First-principles data

4H-SiC in P63mc, B on Si's site next to B on Si's site, 4H polytype, charge -1, spin 1/2, on the hexagonal site of Si and the hexagonal site of Si, about C1 symmetry, nucleus: C with 1 B at 1.67 Å and 2 Si at 1.87 Å, with the most spin by DD-PBE0 on HSE06 geometries -> isotropic ¹³C hyperfine coupling constant 62.0 MHz, dipolar ¹³C hyperfine coupling constant T (A∥ = a_iso + 2T) 51.4 MHz, Voronoi atomic spin population ρ 0.567 electrons
C in Fd-3m, substitutional nitrogen complexed with the vacancy, charge -2, spin 1/2, about Cs symmetry, nucleus: C with 4 C at 1.54 to 1.56 Å, 2.46 Å from the atom with the most spin, mean of 2 alike by r2SCAN on HSE06 geometries (remark: in a test radical the isotropic part was over 25% off the all-electron value) -> isotropic ¹³C hyperfine coupling constant 27.9 MHz, dipolar ¹³C hyperfine coupling constant T (A∥ = a_iso + 2T) 3.21 MHz